an isolated pair of neutral B and Te atoms (lowest electronic state found, positive if the Te end is positive) was studied in scalar-relativistic r²SCAN, where its dipole moment (0.15 Å apart) equals 3.61 D, its dipole moment (0.2 Å apart) equals -1.54 D, its dipole moment (0.25 Å apart) equals -1.34 D, its dipole moment (0.3 Å apart) equals -1.63 D, its dipole moment (0.35 Å apart) equals -2.49 D and its dipole moment (0.4 Å apart) equals 4.05 D.

Within optB88-vdW//rev-vdW-DF2, the reaction Si3H8* + Cl* → SiH3SiH2SiH2* + HCl* on Si-terminated ZrSi2(021) (axes c < a < b) (remark: not checked against measurements; a pose with a barely broken bond is lower) is found to have a reaction energy (each species adsorbed separately) of 0.65 eV.

An interstitial W atom in cubic Dy₂O₃ was studied in DD-RSH-CAM (remark: a lower state may be missing; a charge may not be stable; this method missed its lab check on levels), where its emission width at 300 K (electron capture at charge +4) equals 0.72 eV.

N on O's site in alpha-quartz GeO2 (space group P3121) (charge 0, spin 1/2, about C1 symmetry, nucleus: O with 2 Ge at 1.74 to 1.75 Å, 2.89 Å from the atom with the most spin) was studied in r²SCAN on HSE06 geometries (remark: in a test radical the isotropic part was over 25% off the all-electron value), where its isotropic ¹⁷O hyperfine coupling a equals -6.76 MHz and its axial ¹⁷O hyperfine coupling b (A∥ = a + 2b) equals -4.77 MHz.

Within transition-state theory on RPBE//r²SCAN+rVV10, the etch step (*Ge)2(*SiCl)SiCl → the surface without it + SiCl2(g) (SiCl2 leaving, with its neighbour's Cl; Ge in place of two of the site's Si neighbours) on Si(100)-(2×1), with one Cl on each dimer atom (1.18 nm² cell) (remark: r2SCAN+rVV10 missed its lab check on barriers; for the first to leave a perfect terrace; the products lie above the transition state; the saddle may be that of another motion) is found to have a log10 of the rate constant of crossing the barrier in s⁻¹ (25 °C) of -52.0, a log10 of the rate constant of crossing the barrier in s⁻¹ (250 °C) of -23.1 and a log10 of the rate constant of crossing the barrier in s⁻¹ (600 °C) of -7.7.

Within HSE06-D3//r²SCAN+rVV10, Ta(NMe2)5 adsorbed on bare α-quartz SiO2(0001), closed by siloxane bridges (adsorbed as the whole molecule, 0.70 per square nanometre) (remark: not checked against measurements) is found to have an adsorption energy (negative if bound) of -0.83 eV.

GaN in the flat-layer P6_3/mmc-type hexagonal structure (planarity imposed), with Ca on 4.17% and Hf on 4.17% of cation sites (0 GPa, Ga₄₄Ca₂Hf₂N₄₈ quasirandom supercell, single configuration) was studied in HSE06 on r²SCAN+rVV10 geometries (remark: not checked against measurements), where its highest filled level relative to the wurtzite phase's (aligned at the anions) equals 0.54 eV and its lowest empty level relative to the wurtzite phase's (aligned at the anions) equals -0.02 eV.

the aqueous-phase association [SiF₂(OH)₂] + HF ⇌ [SiF₃(OH)(H₂O)] was studied in PBE0-D3(BJ)/SMD//B3LYP-D4 with no outer waters (remark: not checked against measurements, and ωB97M-V/SMD's mean absolute error on binding constants is 8.1 log units), where its log10 of the equilibrium constant at 25 °C equals 0.6.

Within PBEsol ΔSCF on r²SCAN+rVV10 geometries, a C atom (bonded to H, O and C, and to O of the surface) of intact adsorbed butanal on hydroxylated monoclinic HfO2(-111), with 2.3 terminal OH and 2.3 bridging OH per nm² (coverage 0.76 per nm²) (remark: its lab check passed, but had no case like this; a bond of the surface opens) is found to have a core-level C 1s binding energy (from the vacuum level of the adsorbate-free surface, calibrated to one measured line) of 292.21 eV.

Within binary-encounter-Bethe (BEB) theory on Hartree-Fock orbitals with an ωB97M-V threshold, gaseous ScCl2(OiPr) (name: dichloro(isopropoxo)scandium) (remark: not checked against measurements; Hartree-Fock's electronic state may differ from DFT's) is found to have a peak total electron-impact ionization cross section of 18.3 Å² and an electron energy at the peak of the ionization cross section of 76 eV.

Within PBEsol, S on the Ni site in MnP-type NiSi (remark: not checked against measurements) is found to have a relaxation volume of 9.9 Å³, a slope of the formation energy with tensile biaxial strain in the (001) plane of -96 meV/% and a slope of the formation energy with tensile strain under uniaxial stress along [100] of 4 meV/%.

An O atom (bonded to 2 In and 2 Zn; 3.43 Å from the defect) at interstitial H (charge -1; as a hydroxyl; nearest metals Ga at 2.3 Å, Zn at 2.5 Å, In at 2.7 Å, In at 2.8 Å and Zn at 2.8 Å) in amorphous In-Ga-Zn oxide (In:Ga:Zn = 2:1:1) was studied in r2SCAN (remark: not checked against measurements; a learned potential made the glass; it may ionize in a larger cell; metals trap two of the electrons, and in HSE06 such forms are almost never as stable as charge +1; includes a lasting rearrangement of the glass; without the cell's charged background, about 0.2 eV higher per unit of positive charge; with the core hole its sign may differ), where its initial-state O 1s binding-energy shift (relative to its element's mean in the defect-free film) equals 0.23 eV and its initial-state O 1s binding-energy shift (relative to the same atom without the defect) equals 0.34 eV.

Within r2SCAN, one added water molecule (whole or as two hydroxyls) in amorphous Ga-Zn oxide (Ga:Zn = 1:5) (mean over sites beside voids, Fermi level at the conduction band minimum, against water vapour) (remark: a learned potential made the glass; not checked against measurements, and a related check on crystals missed; without dispersion) is found to have a formation energy (charge 0, as two hydroxyls) of -1.57 eV and a formation energy (charge 0, as a whole molecule) of -0.88 eV.

Within HSE06, oxygen vacancy near the a-HfO₂/a-InGa₃Zn₂O₈ interface (distance to interface 2 = 4.0 Å, in a-InGa₃Zn₂O₈, nearest neighbors 1 × Ga, 3 × In) (remark: one site in one model; one charge is only metastable; the glass itself may hold the carrier; the defect moves or rebonds away from this site; includes a wider rearrangement of the stack; not converged with the cell's size; a lower structure may be missing; this method missed its lab check; includes rebonding) is found to have a vertical level above valence band of amorphous InGa3Zn2O8 (charge +1 to +2) of 1.87 eV and a mass-weighted displacement ΔQ between the charge states (+2/+1) of 36.3 amu^½ Å.

H–P bond scission of PH* to H* + P* over the Si termination of tetragonal MoSi₂(112) was studied in rev-vdW-DF2 (remark: this method missed its lab check; the surface itself rearranges; the barrier may be too low, as DFT didn't follow the whole path), where its activation barrier from the adsorbed reactant equals 0.16 eV.

gas-phase AgCl(NH₃) fragmentation yielding AgCl and NH₃ was studied in PBE0-D3(BJ)//ωB97X-D3(BJ) (remark: not checked against measurements), where its bond dissociation energy at 0 K equals 1.26 eV.

Within RPBE on r²SCAN geometries, amorphous Ta₂N with one Ta atom replaced by La (site average) (remark: not checked against measurements; a learned potential made the glass) is found to have a substitution energy (against bulk La and bulk Ta) of 1.44 eV.

wurtzite GaN with Zn on 8.33% of the cation sites and Si on 8.33% of the cation sites ((0001) film at 0% biaxial strain, one quasi-random Ga40Zn4Si4N48 cell) was studied in r²SCAN+rVV10 (remark: this method missed its lab check), where its optical permittivity perpendicular to c equals 5.35 and its optical permittivity along c equals 5.54.

Within ωB97M-V//ωB97X-D3(BJ), the reaction MoOF⁺(g) → MoF(g) + O⁺(g) (remark: not checked against measurements) is found to have a dissociation energy at 0 K of 11.71 eV.

La on the Al site in alpha-Al₂O₃ (charge +2, spin 1, about C1 symmetry, nucleus: Al with 6 O at 1.78 to 2.07 Å, 2.0 Å from the atom with the most spin, mean of 2 alike) was studied in PBEsol on HSE06 geometries (remark: the isotropic part lacks core polarization), where its isotropic ²⁷Al hyperfine coupling a equals -5.65 MHz and its axial ²⁷Al hyperfine coupling b (A∥ = a + 2b) equals -0.29 MHz.

Within HSE06 on r²SCAN geometries, an In atom (neighbours O at 2.06, 2.12, 2.18, 2.31 and 2.63 Å; H at 1.76 Å; nearest metal Ga at 3.12 Å; 1.76 Å from the defect) at an O vacancy holding two H (charge +2; as one H on metal and a hydroxyl; the missing O was bonded to 2 In, 1 Ga and 1 Zn; nearest metals Zn at 2.0 Å, Ga at 2.1 Å, In at 2.5 Å, In at 2.9 Å and Ga at 3.2 Å) in a-In–Ga–Zn–O with cation ratio In:Ga:Zn = 1:2:1 (remark: such values missed their lab check, which had only other elements; a learned potential made the glass) is found to have a quadrupole coupling C_Q of ¹¹⁵In of -362 MHz and a field-gradient asymmetry η of 0.49.

A complex of a Si vacancy defect and F on the C site in 4H-SiC (hk configuration, Si(h) and C(k) sites, total magnetic moment 1 μ_B for q = +2 and 2 μ_B for q = +1) was studied in HISS + one-dimensional multiphonon theory with HSE06 coupling (remark: may be a broken-symmetry spin state; such values missed their lab check badly, and real capture can be far faster), where its direct multiphonon capture cross-section at 300 K (hole capture at charge +1) equals 9.9e-22 cm².

Within ωB97X-D3(BJ), the post-reaction complex for the gas-phase ligand metathesis VOCl₃ + Zn(C₂H₅)₂ → VO(C₂H₅)Cl₂ + Zn(C₂H₅)Cl (total electron spin 0) is found to have a Zn-Cl distance (bond that the reaction forms) of 2.14 Å and a Zn-Cl Mayer bond order (bond that the reaction forms) of 0.94.

Within scalar-relativistic LDA, the Ge + Au system (two neutral atoms in free space) (head-on impact, CM-frame energies, lowest electronic state obtained) (remark: not checked against measurements) is found to have a distance of closest approach (at 1 eV) of 1.760 Å, a distance of closest approach (at 3 eV) of 1.700 Å, a distance of closest approach (at 10 eV) of 1.568 Å, a distance of closest approach (at 30 eV) of 1.385 Å, a distance of closest approach (at 100 eV) of 1.146 Å and a distance of closest approach (at 300 eV) of 0.915 Å.

antipolar Pbca ZrO₂ co-doped with 6.25% Al and 6.25% Sc on the cation sublattice and charge-compensated by 3.12% vacancies on the O sublattice (0 GPa, Zr₂₈Al₂Sc₂O₆₂ quasirandom supercell, single configuration) was studied in HSE06 on r²SCAN+rVV10 geometries (remark: not checked against measurements), where its calculated band gap (counting any defect levels) equals 5.21 eV.

Within r²SCAN with half a core hole, an O atom (of a hydroxyl; neighbours In at 2.23 Å (which has 6 O), In at 2.28 Å (6 O), In at 2.38 Å (6 O), In at 2.58 Å (6 O); H at 0.970 Å; 0.97 Å from the defect) at interstitial H (charge +1; as a hydroxyl; nearest metals In at 2.5 Å, In at 2.5 Å, In at 2.6 Å, In at 2.7 Å and In at 2.8 Å) in In₂O₃ in the amorphous state (broadened by 1 eV, energy scale aligned to the experimental peak of ZnO) (remark: such values missed their lab check; a learned potential made the glass) is found to have an onset of the O K-edge absorption (where the cross-section reaches 0.25 Mb) of 533.42 eV, a centroid of the O K-edge absorption (over 528 to 548 eV) of 539.82 eV, a peak energy of the O K-edge absorption (1st of 2 peaks) of 535.1 eV and a peak energy of the O K-edge absorption (2nd of 2 peaks) of 540.1 eV.

Within ωB97M-V//r²SCAN+rVV10, the reaction N-H* + Ta(NtBu)(NEt2)3 → N-Ta(NtBu)(NEt2)2* + HNEt2 (first ligand exchange) on β-Si₃N₄(0001) with mixed NH₂ (6.0 per nm²) and NH (6.0 per nm²) termination (surface cell area 1.50 nm²) (remark: not checked against measurements) is found to have an adsorption energy before reaction (negative if bound) of -1.13 eV, a reaction energy (from the separated reactants to the separated products) of -0.72 eV, a reaction energy (from the separated reactants to the separated products, at the best site found) of -0.86 eV and a reaction energy (from the separated reactants to the adsorbed products, before desorption) of -0.41 eV.

interstitial oxygen in amorphous indium gallium oxide (In:Ga = 1:2) (charge state -1, O–Ga bond length 2.03 Å, O–In bond lengths 2.09 and 2.12 Å) was studied in r2SCAN (remark: a learned potential made the glass), where its Bader charge of that O equals -0.99 e.

Within r²SCAN+rVV10, the etch step SF4(g) → F (on 1 Ti) + SF3 (on 1 O) (SF4 breaking its S-F bond) on uncovered (110) surface of TiO₂ in the rutile structure (surface unit cell of 1.15 nm²) (remark: not checked against measurements; sensitive to the slab's thickness) is found to have an adsorption energy before reaction (negative if bound) of -0.90 eV and a reaction energy (from the separated reactants to the product) of -1.56 eV.

the gas-phase dissociative electron attachment e⁻ + GeMe2F2 → GeMeF2⁻ + CH3 was studied in CCSD(T)//ωB97X-D3(BJ) (remark: not checked against measurements), where its thermochemical threshold energy at 0 K equals 1.07 eV.

Within r²SCAN molecular dynamics, a recoiling C atom in C (space group Fd-3m) (bonded to 4 C, 184-atom cell at 0 K, kicked along [-0.04 -0.73 1], 35° from pointing at a bonded neighbour, on a line that passes 0.4 Å from the C atom 2.5 Å ahead, one trajectory after a recoil of 27.1 eV) is found to have a potential energy over the perfect crystal's (at 2.16 fs) of 4.67 eV, a potential energy over the perfect crystal's (at 3.25 fs) of 9.26 eV, a potential energy over the perfect crystal's (at 5.04 fs) of 12.55 eV, a potential energy over the perfect crystal's (at 7.22 fs) of 13.81 eV, a potential energy over the perfect crystal's (at 10.78 fs) of 20.07 eV and a potential energy over the perfect crystal's (at 15.83 fs) of 23.24 eV.

the reaction Ti(N(CH3)2)(NH2)* → Ti(HN(CH3)2)(NH)* on N/Ti-terminated TiN(100) was studied in rev-vdW-DF2 (remark: this method puts whole depositions too far uphill), where its reaction energy (each species adsorbed separately) equals 1.19 eV.